Computed values

1. wurtzite aluminum nitride in P6_3mc, Hf-H pair (Hf_Al–H_i), charge -1, spin 1/2, about C1 symmetry, nucleus: Hf with 1 H at 1.86 Å and 4 N at 2.03 to 2.15 Å, part of the defect and with the most spin: PBEsol on HSE06 geometries (remark: hardly checked against measurements for such a metal; the orbital term is left out, and may be large; the isotropic part lacks core polarization) A_iso(¹⁷⁷Hf) 107 MHz, ¹⁷⁷Hf anisotropic hyperfine parameter b (A∥ = a + 2b) 20.2 MHz
2. Al3 Ga1 P4 in P-43m, Ni interstitial (Ni_i), an ordered alloy: r2SCAN with HSE06 band edges (remark: a lower state may be missing; a charge may not be stable) highest stable charge q 2 e